## MgSc2HfN4 (space group P2/m), neutral Hf vacancy, 32-atom cell, from the pure elements
DFT (PBEsol) results
formation energy: 11.1 eV

## Pt<sub>4</sub>CuAl<sub>7</sub> (space group R3m), Cu<sub>Al</sub><sup>×</sup> (site 1 of 7), 48-atom cell
hybrid DFT (HSE06) results
density of states within about 0.4 eV of the Fermi level: 0.324 states/eV per atom

## Sc4PtAu3 (space group Pmmm), neutral Au-on-Sc antisite (next to 8 Au), 32-atom cell, from the pure elements
SevenNet-0 (machine-learned potential) results
formation energy: 0.2 eV

## Ti2FeIr2PdZnGa (space group I212121)
BLYP results
remark: doubtful: it includes the strain energy of another functional's geometry
energy of mixing from Ti2FeIr2PdZn2 and Ti2FeIr2PdGa2 in the P-4m2 structure: -11.92 meV/atom

## InGa<sub>2</sub>P<sub>3</sub> (space group P2), P<sub>In</sub><sup>×</sup>, 24-atom cell, from the pure elements
DFT (r2SCAN) results
formation energy: 2.7 eV

## Fe2CoPd3 (space group P4/mmm), (110) surface, 7.5 Å film
hybrid DFT (HSE06) results
remark: doubtful: it includes the strain energy of another functional's geometry
surface energy: 1.4 J/m2

## LaCo<sub>2</sub> (space group Fd-3m), Rh<sub>Co</sub>, 6.25% Rh
PBEsol+DMFT results
largest lasting moment of a d shell in the paramagnet: 0.401 μB
largest instantaneous moment of a d shell: 1.502 μB

## ZrMnPt2 (space group I4/mmm), (100) surface, 10.0 Å film
DFT (r2SCAN) results
density of states within about 0.2 eV of the Fermi level: 0.643 states/eV per atom
spin polarisation near the Fermi level: -12.99 %
largest spin moment on one atom: 4.560 μB

## rock-salt plutonium phosphide, As<sub>P</sub>, 1 in 16
DFT (PBEsol) results
substitution energy: 0.4 eV

## In<sub>3</sub>Ga<sub>2</sub>As<sub>2</sub>Sb<sub>3</sub> (space group C2), Ge<sub>As</sub> (next to 4 In), 1 in 6
MACE-MPA-0 (machine-learned potential) results
substitution energy: 0.8 eV

## Mg<sub>2</sub>YPd<sub>4</sub>Al (space group R-3m), (11-20) facet, 9.0 Å film
DFT (r2SCAN) results
density of states within about 0.2 eV of the Fermi level: 0.450 states/eV per atom

## InBiTe2 (space group R-3m)
DFT (PBEsol) results
calculated band gap: 0.0 eV

## Sc<sub>3</sub>InGaN<sub>5</sub> (space group Imm2)
hybrid DFT (HSE06) results
formation energy: -1.2 eV/atom

## ordered Sc<sub>4.5</sub>Al<sub>1.5</sub>N (space group P-3m1), Fe<sub>Al</sub> (site 2 of 2), 1 in 6
hybrid DFT (HSE06) results
density of states within about 0.4 eV of the Fermi level: 0.485 states/eV per atom
spin polarisation near the Fermi level: 27.20 %
net spin moment of the cell: 0.659 μB
largest spin moment on one atom: 3.355 μB

## InBP<sub>2</sub> (space group P3m1), Ga<sub>In</sub> (site 1 of 2), 1 in 8
DFT (r2SCAN) results
density of states within about 0.4 eV of the Fermi level: 0.094 states/eV per atom

## MoRh<sub>3</sub>Al<sub>2</sub> (space group P4/mmm), (1 1 0) facet, 6.1 Å film
DFT (r2SCAN) results
surface energy: 2.4 J/m2

## Ta5Nb5W2 (space group C2/m), Zr substituting for Ta (next to 6 Nb, 6 Ta and 2 W), 1 in 15
DFT (r2SCAN) results
lattice constant a: 9.867 Å
lattice constant b: 4.635 Å
lattice constant c: 9.839 Å
mean distance from the doped site to its 14 nearest neighbours: 3.064 Å
change in volume per atom: 0.609 %

## Y<sub>2</sub>LuNi<sub>3</sub>In<sub>3</sub> (space group Amm2)
DFT (r2SCAN) results
mean distance from Lu to its 11 nearest neighbours: 3.064 Å

## quadruple perovskite CaCu<sub>3</sub>Mn<sub>4</sub>O<sub>12</sub> (space group Im-3), Fe<sub>Mn</sub>, 12.5% Fe
DFT (PBEsol) results
remark: doubtful: the cell isn't fully relaxed
density of states within about 0.4 eV of the Fermi level: 0.273 states/eV per atom
spin polarisation near the Fermi level: -14.80 %
net spin moment of the cell: 17.22 μB
largest spin moment on one atom: 2.271 μB

## Ni<sub>4</sub>In<sub>2</sub>Sn<sub>5</sub>Bi (space group P-42m)
DFT (r2SCAN) results
formation energy: -0.1 eV/atom

## zinc-blende aluminum monophosphide, Pd<sub>Al</sub>, 1 in 27
DFT (r2SCAN) results
lattice constant a: 5.477 Å
mean distance from the doped site to its 4 nearest neighbours: 2.373 Å
change in volume per atom: -0.157 %

## Ti<sub>5</sub>Ru<sub>6</sub>Al (space group Immm), (0 0 1) facet, 12.9 Å film
DFT (PBEsol) results
surface energy: 3.0 J/m2

## Cd<sub>5</sub>ZnSTe<sub>5</sub> (space group Pmm2), S<sub>i</sub><sup>×</sup>, 24-atom cell
r²SCAN+rVV10 results
calculated widest gap near the Fermi level: 1.184 eV
calculated gap between filled and empty levels: 1.184 eV

## Zr<sub>2</sub>TiN<sub>2</sub> (space group C2/m), (0 1 0) facet, 6.9 Å film
HISS results
work function: 3.3 eV

## Ti3WAl2C2 (space group P3m1), Ag substituting for Ti (site 2 of 3), 1 in 12
DFT (r2SCAN) results
substitution energy: 4.1 eV

## Mn<sub>2</sub>Rh<sub>9</sub>Ni (space group P4/mmm), Au<sub>Ni</sub>, 1 in 4
DFT (r2SCAN) results
remark: doubtful
substitution energy: 0.7 eV

## CsVCl<sub>6</sub> (space group C2/m), (0 1 0) facet, 13.8 Å film
DFT (PBEsol) results
electron affinity: 6.2 eV

## MoIr<sub>2</sub> (space group Pnma)
hybrid DFT (HSE06) results
calculated band gap: 0.0 eV

## Na2MnBr2Cl2 (space group Pmm2)
DFT (PBEsol) results
transverse speed of sound in a polycrystal: 1.860 km/s
elastic Debye temperature: 207.2 K

## RuCu5 (space group C2/m), (100) surface, 7.7 Å film
optB88-vdW results
density of states within about 0.2 eV of the Fermi level: 0.536 states/eV per atom

## SrAlGaS<sub>4</sub> (space group I222)
SCAN results
formation energy: -1.5 eV/atom

## Sr<sub>2</sub>MgIn<sub>7</sub> (space group P-4m2), Sr<sub>Mg</sub><sup>×</sup>, 40-atom cell
vdW-DF-cx results
density of states within about 0.4 eV of the Fermi level: 0.333 states/eV per atom